Computed values

When a Mo atom (in a molecule with no bond to the surface; bonded to 6 C) of intact adsorbed Mo(CO)6 on HfO2 (amorphous, 6.7 surface OH per nm²) (coverage 0.84 per nm²) is calculated with PBEsol ΔSCF on r²SCAN+rVV10 geometries (remark: its lab check passed, but had no case like this; one small patch, and a learned potential made the glass; its calibration, in a metal, may not carry over; less sure for a transition metal in a compound), the Mo 3d5/2 binding energy (referenced to the vacuum level of the adsorbate-free surface, calibrated to one measured line) is 233.87 eV. We ran RPBE ΔSCF on r²SCAN+rVV10 geometries on a Mo atom (bonded to 5 Cl, and to Al of the surface) of intact adsorbed MoCl5 on adsorbate-free Al (111) facet (coverage 0.91 per nm²) (remark: its lab check passed, but had no case like this; may be in another magnetic state; its calibration, in a metal, may not carry over; less sure for a transition metal in a compound) and found that its Mo 3d5/2 core-level binding energy (CLBE, Fermi-level reference, aligned to one measured peak) is 227.65 eV. We ran PBEsol ΔSCF on r²SCAN+rVV10 geometries on a surface Mo atom (bonded to 10 Mo, and to S of the adsorbate; level with the adsorbate-free surface's top heavy atom) beside reacted SF4 (split into S (on Mo) and 4 × F (on Mo)) on adsorbate-free Mo (110) facet (coverage 0.89 per nm²) (remark: its lab check passed, but had no case like this; other products may be lower) and found that its Mo 3d5/2 core-level binding energy (CLBE, Fermi-level reference, aligned to one measured peak) is 227.74 eV and its Mo 3d5/2 binding energy shift relative to the substrate peak is -0.15 eV. We ran r²SCAN ΔSCF on r²SCAN+rVV10 geometries on a Mo atom (in Cl3Mo; bonded to 3 Cl, and to 3 Si of the surface) of reacted MoCl5 (split into Cl3Mo (on Si) and 2 × Cl (on Si)) on p(2×2) asymmetric-dimer reconstruction of clean Si(100) (coverage 0.85 per nm²) (remark: its lab check passed, but had no case like this; its calibration, in a metal, may not carry over; other products may be lower; about the mean of a spin-split line; less sure for a transition metal in a compound) and found that its Mo 3d5/2 binding energy (referenced to the vacuum level of the adsorbate-free surface, calibrated to one measured line) is 233.32 eV.